Simulation summary

formula  space group  method  result
ZnNiLa2Ge4  Amm2, no. 38  r²SCAN  modulus of rigidity 49.0 GPa; elastic modulus (E) 124 GPa; Poisson's ratio ν 0.27; mass density 7.09 g/cm³; bulk modulus B 87.7 GPa; universal elastic anisotropy (A_U) 0.20
Pd12Cr3Mo  P4/mmm, no. 123  r²SCAN  volume per atom 14.8 Å^3/atom
AlZnAuCu  F-43m, no. 216  r²SCAN  number of electrons in occupied 3d states per Cu atom 9.8; DOS-weighted average of E − E_F over occupied Cu 3d states -3.75 eV; number of electrons in occupied 5d states per Au atom 9.6; DOS-weighted average of E − E_F over occupied Au 5d states -6.20 eV; number of electrons in occupied 3d states per Zn atom 10; DOS-weighted average of E − E_F over occupied Zn 3d states -8.23 eV
CsMgMn2Cl8  P-3  r²SCAN+U+rVV10  saturation magnetic polarisation J_s 0.33 T; spin polarization at the Fermi level 100 %
ThCr2Si2-type Ir2LaSi2  -  r²SCAN  unscreened Drude plasma frequency ħω_p 4.11 eV; minimum Drude plasma frequency over polarization directions 3.32 eV; position of the lowest plasmon resonance 15.22 eV; solar absorptance of an opaque sample 51 %; visible transmittance T_vis at a film thickness of 10 nm 31 %; spectral extent of optical hyperbolicity 0.00 eV
Cr4GdRb5O16  P2/m, no. 10  r²SCAN  effective hole mass parallel to b 8.2 m0; m*_h,a 11 m0
RhZr2Ge  Pmc2_1, no. 26  r²SCAN  ΔE_f -0.87 eV atom⁻¹
PbCdRb2  Cmcm, no. 63  r²SCAN + SOC  spin-splitting energy ΔE (VB) 0.00 meV; valence-band spin-splitting coefficient α 0.00 eV Å; energy separation of the spin-split conduction bands 0.00 meV; spin-splitting parameter α of the conduction band 0.00 eV Å
MgHg2Br6  C2/m  r²SCAN+rVV10  ΔE_f -0.89 eV atom⁻¹
Tl3Ac  Pm-3m, no. 221  r²SCAN  Ac 6d projected DOS at the Fermi level (states/eV per Ac atom) 0.78; Ac 5f projected DOS at the Fermi level (states/eV per Ac atom) 0.11; Tl 6s projected DOS at the Fermi level (states/eV per Tl atom) 0.051; Tl 6p projected DOS at the Fermi level (states/eV per Tl atom) 0.40
AuInSn  F-43m  r²SCAN  ΔE_f -0.19 eV atom⁻¹
RbNpP2O8  C2/m, no. 12  r²SCAN+U  mean Rb Bader volume 28.1 Å3; mean Np Bader volume 15.2 Å3; mean P Bader volume 3.0 Å3; mean O Bader volume 17.7 Å3
TiSiAs  P4/nmm, no. 129  r²SCAN  DOS-weighted average of E − E_F over occupied As 4p states -2.95 eV
TiIn2BaF8  P2/m, no. 10  r²SCAN+U shifted to the HSE06 gap  theoretical onset–gap separation (E_onset − E_gap) 0.24 eV; E_onset (direct absorption, α = 10/μm) 3.54 eV; direct contribution to the absorption coefficient at 589 nm 0.00 per μm; ideal PCE at 0.5 μm absorber thickness (direct transitions only) 9.3 %
GaSc2Ge2  P4/mbm, no. 127  r²SCAN  number of electrons in occupied 4s states per Ge atom 1.3; DOS-weighted average of E − E_F over occupied Ge 4s states -9.35 eV; number of electrons in occupied 4p states per Ge atom 3.0; DOS-weighted average of E − E_F over occupied Ge 4p states -3.63 eV
Ru4MnZr3  P4/mmm, no. 123  r²SCAN  elastic modulus c11 339 GPa; elastic modulus c12 117 GPa; elastic modulus c13 108 GPa; elastic modulus c33 344 GPa; elastic modulus c44 70.9 GPa; elastic modulus c66 81.7 GPa
Rb3Tl3PuBr8  R-3m  r²SCAN+U  occupied Pu 6d band centre relative to the VBM -5.22 eV; number of electrons in occupied 5f states per Pu atom 6.0; occupied Pu 5f band centre relative to the VBM -0.33 eV; number of electrons in occupied 4p states per Br atom 5.5; occupied Br 4p band centre relative to the VBM -4.86 eV
Sn2PdNiZr2  Pm, no. 6  r²SCAN  mean Bader charge on zirconium atoms 1.61 e; mean Bader charge on nickel atoms -1.12 e; mean Bader charge on palladium atoms -1.46 e; mean Bader charge on tin atoms -0.32 e
Ra2LuSbO6  Fm-3m  r²SCAN  max. NQR freq. (O) 1.50 MHz
NbHfInO6  P-31c, no. 163  r²SCAN  volume per atom 12.3 Å^3/atom
Y2ZrPd3Al3  Amm2  r²SCAN  reflectance dip wavelength 690 nm; reflectance at the dip 52 %
ScAgSe2  P-3m1, no. 164  r²SCAN  volume per atom 21.8 Å^3/atom
Ge3AsTe4  Imm2, no. 44  r²SCAN+rVV10  electric field gradient V_zz at As 6.49 ×10²¹ V/m²; As quadrupolar asymmetry parameter η_Q 0.03; size of the As NMR quadrupolar coupling C_Q 48.8 MHz; max. NQR freq. (As) 24.4 MHz
Pd2IrY3  Cmmm, no. 65  r²SCAN  CIELAB lightness 74; colour parameter a* 6; b* (CIELAB color) 10; C* (CIELAB color) 12
praseodymium bismuthide  Fm-3m, no. 225  r²SCAN+rVV10  bulk elastic modulus 56 GPa
zirconium germanate  I4_1/a, no. 88  HSE06  theoretical minimum direct band gap 5.93 eV; theoretical E_g^SOC 5.77 eV
CsFeCl4  Pnma  r²SCAN+U+rVV10  mean Fe spin magnetic moment including the spin polarization it induces 5 μB
CuRu4Hf5  P4/mmm, no. 123  r²SCAN  mean Hf Bader volume 13.3 Å3; mean Ru Bader volume 21.1 Å3; mean Cu Bader volume 17.9 Å3
ScFe4Ga8  I4/mmm  r²SCAN  number of electrons in occupied 3d states per Sc atom 1.9; DOS-weighted average of E − E_F over occupied Sc 3d states -2.16 eV; number of electrons in occupied 3d states per Fe atom 6.9; DOS-weighted average of E − E_F over occupied Fe 3d states -2.56 eV; number of electrons in occupied 4s states per Ga atom 1.1; DOS-weighted average of E − E_F over occupied Ga 4s states -7.18 eV
C2H7O2N3  P-1, no. 2  r²SCAN+rVV10  elastic modulus c11 32.2 GPa; elastic modulus c12 29.2 GPa; elastic modulus c13 16.3 GPa; elastic modulus c22 68.3 GPa; elastic modulus c23 15.0 GPa; elastic modulus c33 34.7 GPa
Gd2Ti2O5Te2  I4/mmm  r²SCAN+rVV10  mean Gd Bader volume 15.4 Å3; mean Ti Bader volume 7.7 Å3; mean O Bader volume 14.8 Å3; mean Te Bader volume 37.7 Å3
ScHfSi2  Amm2  r²SCAN  elastic modulus c11 249 GPa; elastic modulus c12 103 GPa; elastic modulus c13 46.6 GPa; elastic modulus c22 211 GPa; elastic modulus c23 63.4 GPa; elastic modulus c33 306 GPa